Calculated properties

At the r²SCAN+rVV10 level, the etch step (*O)SiF3 + HF(g) + HF(g) → *OH + HF(g) + SiF4(g) (HF breaking the last Si-O back bond, with a second HF as the proton's relay; once the site has reacted with 2 HF) on amorphous SiO2 with 4.1 OH per nm² (at a site where one Si atom starts bonded to F at 1.56, F at 1.57, F at 1.57, O at 1.60 Å, 1.45 nm² cell) (remark: not checked against measurements; a better way to the gas may need less; one patch of a glass that a learned potential made; one site of one small amorphous model; the surface is metastable, as it has a lower form) shows an energy change on desorption of both gaseous products of 0.88 eV.
At the HSE06-D3(BJ)//r²SCAN+rVV10 level, the etch step *Al + *OH + HF(g) + NH3(g) → *Al-F + H2O(g) + NH3(g) (HF turning OH into H2O, with NH3 as the proton's relay) on AlN(0001), with OH on three in four of the top Al atoms and H2O on the rest (1.00 nm² cell) (remark: not checked against measurements; a better way to the gas may need less; other bonds change too; the polar slab has an unscreened field; the surface is metastable, as it has a lower form) shows a ΔE for desorbing both volatile reaction products of 1.28 eV.
At the r²SCAN+rVV10 level, the etch step *Hf + *OH + HF(g) + H2O(g) → *Hf-F + H2O(g) + H2O(g) (HF turning OH into H2O, with H2O as the proton's relay) on monoclinic HfO2(-111) slab with a hydroxylated surface, OH densities 2.3 per nm² (terminal) and 2.3 per nm² (bridging) (1.31 nm² cell) (remark: not checked against measurements; a better way to the gas may need less) shows an energy change on desorption of both gaseous products of 2.56 eV.
At the r²SCAN+rVV10 level, the etch step *AlCl + *OH + HF(g) + HF(g) → *AlCl-F + HF(g) + H2O(g) (HF turning OH into H2O, with a second HF as the proton's relay) on chlorinated α-Al2O3(0001) (terminal Cl: 5.1 nm⁻², bridging OH: 5.1 nm⁻²) (1.37 nm² cell) (remark: not checked against measurements; includes a rearrangement after desorption; the product is barely a minimum) shows a ΔE for desorbing both volatile reaction products of -0.43 eV.